When a substitutional vanadium impurity at the Pb site in tetragonal lead titanate [#99] is calculated with DD-RSH-CAM, the minimum V–O interatomic distance in charge state +3 is 1.53 Å, the off-center displacement of V (charge state +3) is 1.00 Å, the minimum V–O interatomic distance in charge state +1 is 1.93 Å, the off-center displacement of V (charge state +1) is 0.78 Å, the minimum V–O interatomic distance in charge state 0 is 2.01 Å and the off-center displacement of V (charge state 0) is 0.76 Å.
When a substitutional vanadium impurity at the Nb site in ferroelectric lithium niobate [#161] is calculated with DFT-HSE06, the minimum V–O interatomic distance in charge state -3 is 2.07 Å and the off-center displacement of V (charge state -3) is 0.17 Å.
When vanadium (V, which isn't a vacancy) on Ti's site in cubic SrTiO3 [Pm-3m] is calculated with DFT-HSE06 (remark: this charge state isn't settled), the minimum V–O interatomic distance in charge state -3 is 1.97 Å and the off-center displacement of V (charge state -3) is 0.01 Å.